Simulation summary

gaseous In(OEt)3, name: triethoxoindium by ωB97M-V//ωB97X-D3(BJ) => O 2p contribution to the orbital from which the electron is removed in vertical ionisation 76 %, H 1s contribution to the orbital from which the electron is removed in vertical ionisation 11 %, C 2p contribution to the orbital from which the electron is removed in vertical ionisation 10 %, rms radius of the hole orbital for vertical ionization 1.6 angstrom
amorphous InGaZnO4 cooled from the melt at 3 K/ps, O atom (bonded to 1 In, 1 Ga and 1 Zn; 2.80 Å from the defect) at an O vacancy holding two H (charge 0; as two H on metals; the missing O was bonded to 1 In, 1 Ga and 2 Zn; nearest metals Ga at 1.9 Å, Zn at 2.2 Å, In at 2.4 Å, Zn at 2.5 Å and Ga at 3.5 Å) by DFT (r2SCAN) (remark: such values missed their lab check; a learned potential made the glass) => oxygen-17 quadrupolar coupling C_Q 5.09 MHz, quadrupolar asymmetry 0.43
isolated Cr atom on defective free-standing ML GaS (one V_S, upper face) by r²SCAN+rVV10 (remark: not checked against measurements; a trap on the path costs more to leave; from below, a trap on the path costs more to leave) => crossing barrier from the upper face to the lower face, with the landed adatom as initial state 2.54 eV, permeation barrier through the sheet from the lower side, relative to the adsorption site where the atom lands 1.72 eV
Pca2₁ ZrO2 with 6.25% Si on the cation sites, film orientation (001), biaxial strain -3%, one Zr30Si2O64 SQS, switching path: uniform, polar ↔ spacer layer swap by DFT-PBEsol (remark: the same calculation in r2SCAN+rVV10 missed its lab check; real films switch at far lower fields) => intrinsic coercive field from the maximum slope of the switching path, forward 12.9 MV/cm, intrinsic switching field from the maximum slope of the energy path, backward 12.9 MV/cm
Zn lattice-matched in-plane to an Rh(110) substrate by DFT-PBEsol (remark: the same calculation in r2SCAN+rVV10 missed its lab check on wetting) => ΔE per atom for adding monolayer 1 from unstrained bulk metal (< 0 for wetting) -1.39 eV, differential formation energy per atom of monolayer 2 (reference: unstrained bulk metal) -0.01 eV, differential formation energy per atom of monolayer 3 (reference: unstrained bulk metal) -0.11 eV, difference in surface energy between the 1 ML-covered and clean substrate, film atoms referenced to the bulk metal -2.20 J/m^2, adsorption energy per atom of the first monolayer, free-atom reference (positive = exothermic) 2.97 eV, energy per atom to bury the first monolayer beneath the top substrate layer 0.74 eV
m-hafnia, Al replacing Hf, charge state +1, free-carrier scattering neglected, directionally averaged by HSE06 (partly with r²SCAN force constants) + T-matrix and Boltzmann transport (remark: the same calculation in r2SCAN missed its lab check on dopants that give free carriers; the defect's scattering is probably a little low; the host's anharmonic force constants fit less well than usual; rough, as a distortion around the defect is nearly unstable) => defect concentration for a 10% reduction in lattice thermal conductivity at 300 K 2.1e+19 per cm³, defect concentration for a 50% reduction in lattice thermal conductivity at 300 K 3.3e+20 per cm³
initial complex formed between CuCl and N2H4 in the gas phase before protolytic cleavage to Cu(NH2NH) and HCl, singlet state by ωB97M-V//ωB97X-D3(BJ) (remark: not checked against measurements) => 298 K enthalpy referenced to the isolated reactants -156.1 kJ mol⁻¹
isolated neutral He–Nb diatomic system, most stable electronic state found, E = 0 for the dissociated atoms by scalar-relativistic MP2 (remark: not checked against measurements) => interatomic potential energy U(r) at r = 2.2 Å 0.105 eV
reaction [Sr(H2O)9]²⁺ + C4H4O6²⁻ ⇌ [Sr(C4H4O6)(H2O)7] + 2 H2O in aqueous solution, ligand, in any protonation state: L-tartrate by ωB97M-V/SMD//B3LYP-D4 with no outer waters (remark: this method missed its lab check; the method's mean absolute error on like measurements is 8.1 log units) => common logarithm of the equilibrium binding constant at 25 °C 3.3, ΔrG⦵(25 °C) -18.6 kJ mol⁻¹
adsorbed TaF5 on amorphous SiO2 at an OH coverage of 4.1 groups per nm², molecular adsorption, coverage 0.69 nm⁻² by HSE06-D3//r²SCAN+rVV10 (remark: the same calculation in r2SCAN+rVV10 missed its lab check; one small patch, and a learned potential made the glass; counts from the monomer, though the vapour can be largely dimers; the surface is metastable, as it has a lower form) => adsorption energy (negative if bound) -1.34 eV
clean Ru(0001) surface, reaction Hf(NMe2)4 → C8H23HfN4* + H* (by C-H scission; Hf(NMe2)4 = tetrakis(dimethylamido)hafnium) at a full inhibitor layer of methanethiol (bound by MeSH → CH3S* + ½ H2; 6.3 per nm²), less one molecule per cell,, in-plane cell area 1.57 nm², pressure of the gas 10 Pa by transition-state theory on rev-vdW-DF2//r²SCAN+rVV10 (remark: not checked against measurements; the inhibitors move aside, over an unknown barrier; with estimated vibrations) => activation energy of the reaction from the adsorbed state, from the local Arrhenius slope at 250 °C 0.56 eV, log10(k/s⁻¹) from the adsorbed state at 250 °C 7.7, log10(k_−1/s⁻¹) for the reverse step at 250 °C 9.4, log10 of the reaction probability at 250 °C -12.5
gas-phase reaction As(SiH3)3 → As(SiH3)2 + SiH3 by ωB97M-V//PBE0-D3(BJ) => bond dissociation enthalpy at 298 K 283.0 kJ mol⁻¹, ΔG_rxn at 298 K and 1 bar 232 kJ mol⁻¹, ΔG_rxn at 500 K and 1 bar 197 kJ mol⁻¹, ΔG_rxn at 700 K and 1 bar 163 kJ mol⁻¹
reaction NH* + O* → OH* + N* on Mo/N-terminated β-Mo2N(001) by rev-vdW-DF2 (remark: not checked against measurements) => ΔE of reaction with adsorbates at infinite separation 0.29 eV
gaseous Ga(NCO), name: (isocyanato)gallium by ωB97M-V//ωB97X-D3(BJ) => ground-state multiplicity 1
W2N (ditungsten nitride) in I41/amd, Ta replacing W by DFT (r2SCAN) (remark: not checked against measurements; the host's order may not be its lowest; the ideal crystal is unstable in this method) => dissolution energy of Ta with elemental bulk Ta and W as reference states -1.52 eV
an isolated pair of neutral P and Tc atoms, lowest electronic state found, relative to the separate atoms by scalar-relativistic LDA (remark: not checked against measurements) => interatomic potential energy U(r) at r = 0.5 Å 1195.8 eV, interatomic potential energy U(r) at r = 0.6 Å 683.1 eV, interatomic potential energy U(r) at r = 0.7 Å 416.4 eV, interatomic potential energy U(r) at r = 0.8 Å 261.1 eV, interatomic potential energy U(r) at r = 0.9 Å 162.8 eV, interatomic potential energy U(r) at r = 1 Å 99.08 eV
the reaction Co(iPr-dad)* → Co(CH3CH(CH3)NCHCNCH(CH3)CH3)* + H* on Co/Si-terminated CoSi(100), iPr-dad: 1,4-diisopropyl-1,4-diazabutadiene by rev-vdW-DF2 (remark: the program warned about an electronic state) => TS C···H distance (bond cleavage) 1.60 angstrom, transition-state imaginary-mode wavenumber with immobile slab atoms, sign dropped 731 cm⁻¹, net atomic Bader charges summed over the adsorbate in the transition state -1.08 e, zero-point energy correction to the forward activation energy -0.18 eV
cubic calcium fluoride, C interstitial defect by DD-RSH-CAM (remark: a lower state may be missing; this method missed its lab check) => lowest stable defect charge state -4 e
amorphous Al2O3 layer contacted on both sides by W(110), Al atom (bonded to 3 O at 1.87 to 1.97 Å and 3 W at 2.62 to 3.05 Å; 2.2 Å into the amorphous Al2O3 from the electrode's outer plane) in a stack by r²SCAN ΔSCF (remark: atoms' shifts narrowly missed their lab check; one small model of the interface; the stack has a lower, rebuilt form; the shift's zero is unsure by a few tenths of an eV; the frozen core made Al's shifts 12% off in test molecules) => Al 2p core-level shift with respect to the mean binding energy in a-Al2O3 3–5.5 Å from the metal -1.33 eV
OH⁻-mediated Si–Ge bond scission in the SiGe model cluster SiH(OH)2-GeH3 in water, 3 additional explicit H₂O, etchant at 1 mol L⁻¹, associative reaction path by ωB97M-V/C-PCM//B3LYP-D4 (remark: this method missed its lab check; in ωB97M-V/SMD it lies below a neighboring minimum, so is no barrier from that side) => Gibbs free energy change ΔG on going from the separated reactants to the second TS (Si–Ge scission) at 25 °C -8.5 kJ mol⁻¹
the reaction Ti(CH3NCH2)(N(CH3)2)2(Cp)* → Ti(N(CH3)2)2(Cp)* + CH3NCH2* on Si-terminated C49-TiSi2(021) (axes a < c < b) by rev-vdW-DF2 => TS Ti···N distance (bond cleavage) 3.39 angstrom, transition-state imaginary-mode wavenumber with immobile slab atoms, sign dropped 121 cm⁻¹, net atomic Bader charges summed over the adsorbate in the transition state -1.71 e, zero-point energy correction to the forward activation energy 0.00 eV
Si(CH3)3–OSiH3 + H2F3⁻(aq) (Si–O cleavage, low-k SiCOH cluster model), 3 additional explicit water molecules, 1 M etchant, direct pathway without adduct formation by PBE0-D3(BJ)/SMD//B3LYP-D4 (remark: this method missed its lab check; the change with temperature is unreliable) => log₁₀(k_TST/s⁻¹) per bond (80 °C, [etchant] = 1 M) -1.7
amorphous TiO2 with 4.1 OH per nm², reaction Ru(tmm)(CO)3 → Ru(tmm)(CO)2* + CO (Ru(tmm)(CO)3 = tricarbonyl(trimethylenemethane)ruthenium) at a full inhibitor layer of aniline (bound by aniline + OH* → C6H6N* + H2O; 2.7 per nm²), less one molecule per cell,, 1.46 nm² cell, gas at 10 Pa by transition-state theory on r²SCAN+rVV10 (remark: not checked against measurements; an unconfirmed saddle; one patch of a glass that a learned potential made; with estimated vibrations) => log10 of the prefactor of the reaction from the adsorbed state in s⁻¹ at 250 °C 12.7, log10(k/s⁻¹) from the adsorbed state at 250 °C -2.7
CsCl-type RuSi in Pm-3m, (110) top surface, current in that plane and perpendicular to [001], single crystal with fully diffuse surfaces by r²SCAN + a Boltzmann size-effect model (remark: not checked against measurements; its bulk resistivity comes from a calculation that missed its lab check) => resistivity of a 5 nm wide square wire at 295 K 41.1 uOhm cm, resistivity of a 10 nm wide square wire at 295 K 22.9 uOhm cm, resistivity of a 20 nm wide square wire at 295 K 13.6 uOhm cm